hexagonal Zr6GaSn (P-6m2), -2% biaxial strain in the (0001) plane by GGA-PBE (remark: doubtful: the average over energy may be far from the value at the Fermi level itself, and can even change the other way) -> near-Fermi-level density of states (DOS, window half-width ≈ 0.2 eV) 0.629 states/eV per atom
orthorhombic HfWO4 (Cmmm) by GGA-PBE -> near-Fermi-level density of states (DOS, window half-width ≈ 0.2 eV) 0.763 states/eV per atom
tetragonal Co2PdPtCu4 (P4mm), at 10 GPa by LAK -> near-Fermi-level density of states (DOS, window half-width ≈ 0.2 eV) 0.482 states/eV per atom, spin polarisation near the Fermi level -40.80 %, largest on-site spin moment 2.075 μ_B
hexagonal In2SbBr (P-6m2) by r²SCAN+rVV10 -> near-Fermi-level density of states (DOS, window half-width ≈ 0.2 eV) 0.401 states/eV per atom